DFT results

| Formula | Space group | Case | Theory | Remark | Result |
|---|---|---|---|---|---|
| cubic trinickel silicide | Pm3̄m, no. 221 | B trapped at a vacancy of Ni, B coordination: 8 Ni + 4 Si, incl. E_f(V_Ni) vs. elemental Ni, B source: B₂H₆, H₂ released | r2SCAN | not checked against measurements | solution energy E_sol excluding zero-point energy 1.16 eV; E_sol (with ZPE) 0.76 eV |
| α-aluminium oxide | - | Ru interstitial defect (Ruᵢ), global-minimum configuration found for each charge state | DD-r2SCAN | not checked against measurements | V_rel (q = +2, EF = VBM) 15.1 Å3; relaxation volume at charge +2, Fermi level at the bottom of the conduction band 31.2 Å3; gradient of formation energy against tensile biaxial strain, (001) plane, charge +2, p-type limit (EF at VBM) -136 meV/%; first derivative of the defect formation energy with respect to tensile strain, [100] uniaxial stress, q = +2, Fermi level pinned at the top of the valence band -48 meV/% |
| SiCl2(CH3)2 adsorbed on Cu(111) | - | - | detailed balance with unit sticking on rev-vdW-DF2 | this method missed its lab check on binding energies | log10(k_des/s⁻¹) at 200 °C 12.1; log10(k_des/s⁻¹) at 300 °C 12.6; log10(k_des/s⁻¹) at 400 °C 13.0 |
| substitutional S on the Si site at the (112)[11̄0] symmetric tilt grain boundary of C11b MoSi₂ | - | solute coverage of 1.22 nm⁻² | LAK + Landauer transport | the same calculation in r2SCAN missed its lab check on pure metals' clean boundaries; the functionals differ widely on the added resistance; may not be converged; sensitive to the cell, as the crystal has few channels | solute-induced increase in specific grain boundary resistance 1.5 fΩ m²; RA 17.9 fΩ m²; mean reflection coefficient for electrons 67.6 %; Landauer–Büttiker conductance per unit area 0.03773 ×10¹⁵ S/m² |
| ion-pair production in the gas phase (e + HfF₃(OH) → HfF₃⁺ + OH⁻ + e) | - | - | PBE0-D3(BJ)//ωB97X-D3(BJ) | not checked against measurements | thermodynamic energy threshold E_thr at 0 K 12.09 eV |
| a-Si₃N₄ with an areal density of 4.3 per nm² for NH₂ and 4.3 per nm² for NH | - | reaction RuO4 → RuO4* (in which the surface's Si-N bond parts), lateral cell area 1.16 nm², under 10 Pa of gas | transition-state theory on r2SCAN+rVV10 | this method missed its lab check on sticking probabilities; an unconfirmed saddle; its edge-sharing tetrahedra may be unusually reactive; its electronic state is in doubt; one patch of a glass that a learned potential made; the slab has a lower form; with estimated vibrations | log10(k_rev/s⁻¹) at 250 °C -5.5 |
| clean (100) surface of TiN | - | F atom (bonded to Mo; 3.9 Å above the adsorbate-free surface's top heavy atom) of intact adsorbed MoF6, coverage 0.86 × 10¹⁴ cm⁻² | RPBE ΔSCF on r2SCAN+rVV10 geometries | its lab check passed, but had no case like this | F 1s XPS peak position on a Fermi-referenced binding-energy scale calibrated with one measured line 682.87 eV |
| wurtzite aluminium nitride | P6₃mc, no. 186 | Al-on-N antisite (Al_N), charge +3, spin 1/2, about C1 symmetry, nucleus: N with 4 Al at 1.87 to 1.92 Å, 2.8 Å from the atom with the most spin | HSE06 | this charge is never the stable one | smallest-magnitude principal value of the ¹⁴N hyperfine tensor 18.1 MHz; intermediate-magnitude principal value of the ¹⁴N hyperfine tensor 18.2 MHz; largest-magnitude principal component of the nitrogen-14 hyperfine interaction 26.8 MHz; part of the ¹⁴N hyperfine constant a_iso due to core-electron spin polarization -2.48 MHz |
| SiCl3CH2CHCH2 adsorbed on Si-terminated NiSi2(111) | - | - | rev-vdW-DF2 | this method missed its lab check on binding energies | harmonic free energy of adsorption at 10 Pa and 200 °C 0.34 eV; harmonic free energy of adsorption at 10 Pa and 300 °C 0.65 eV; harmonic free energy of adsorption at 10 Pa and 400 °C 0.95 eV |
| Nb substituting for Li at a (112̄0)-oriented 180° domain wall in R3c LiNbO₃ | - | Y wall, defect charge +4, fractional position (0.25, 0.25, 0.25) in the non-polar parent's rhombohedral cell, areal density one defect per 82 Å² | HSE06 on r2SCAN+rVV10 geometries | not checked against measurements; a deeper place may be missing; uncorrected for its images' field, which can attract the wall | defect-to-DW binding energy (positive means attraction) 0.083 eV |
| an isolated pair of neutral F and Rh atoms | - | lowest electronic state found, relative to the separate atoms | scalar-relativistic PBE0 | not checked against measurements | energy relative to the separated atoms at R = 0.5 Å 803.3 eV; energy relative to the separated atoms at R = 0.6 Å 430.9 eV; energy relative to the separated atoms at R = 0.7 Å 239.1 eV; energy relative to the separated atoms at R = 0.8 Å 139.0 eV; energy relative to the separated atoms at R = 0.9 Å 83.15 eV; energy relative to the separated atoms at R = 1 Å 49.61 eV |
| 3C-carborundum | F4̄3m, no. 216 | O dopant on a C site (O_C), global-minimum configuration found for each charge state | HSE06 | not checked against measurements | relaxation volume in charge state 0 0.5 Å3; strain derivative of the formation energy in charge state 0 under tensile biaxial strain in the (001) plane -9 meV/%; minimum ∂E_form/∂ε over orientations, uniaxial tension along [110] with lateral relaxation, charge state 0 -42 meV/%; dE_f/dε for uniaxial stress ∥ [110] (ε > 0 in tension, q = 0, max. over orientations) 33 meV/% |